Calculated properties

Q: What does r2SCAN meta-GGA give for In at the Σ11 (113)[1-10] symmetric tilt grain boundary of fcc Rh (substituting on the most open Rh site, one solute atom per 0.84 nm²) (remark: this method missed its lab check)?
A: The segregation energy ΔE_seg from a bulk Rh substitutional site (negative if bound) is -0.35 eV.

Task: estimate the r2SCAN meta-GGA result for interfacial W at coincident Rh(111)/w-AlN(000-1) (N-terminated) (substituting on the most open Rh site, one solute atom per 0.75 nm², matched at 4:3 surface cells, rotated by 30°, AlN strained by -0.1% and -0.1%) (remark: not checked against measurements; an idealized interface, with no sites tried inside the AlN).
Answer: segregation energy ΔE_seg from a bulk Rh substitutional site (negative if bound) 0.11 eV

Q: What does r2SCAN meta-GGA give for W segregant at the N-terminated Rh(111)/WC-type TaN(0001) coincidence interface (substituting on the most open Rh site, one solute atom per 1.00 nm², matched at 16:13 surface cells, rotated by 13.9°, TaN strained by 1.5% and 1.5%) (remark: not checked against measurements; an idealized interface, with no sites tried inside the TaN)?
A: The segregation energy ΔE_seg from a bulk Rh substitutional site (negative if bound) is -0.15 eV.

Task: estimate the r2SCAN meta-GGA result for Cr at the Rh(111)/TiN(111) coincidence interface with Ti-terminated TiN (substituting on the most open Rh site, one solute atom per 1.00 nm², matched at 16:13 surface cells, rotated by 13.9°, TiN strained by -0.4% and -0.4%) (remark: not checked against measurements; an idealized interface, with no sites tried inside the TiN).
Answer: segregation energy ΔE_seg from a bulk Rh substitutional site (negative if bound) 0.90 eV